Simulation summary

When the reaction AsH3(g) → AsH2* + H* (dissociative adsorption; AsH2 goes to the In atom and H to the As atom) at two bonded surface atoms (bare In and bare As) on clean GaAs (110) facet (1.35 nm² slab cell) is calculated with r2SCAN+rVV10, the transition-state interatomic distance of the As–In bond made in the reaction is 2.67 Å, the transition-state interatomic distance of the H–As bond made in the reaction is 1.76 Å, the transition-state interatomic distance of the As–H bond broken in the reaction is 1.89 Å and the lower bound on ν_imag at the transition state is 782 cm^-1.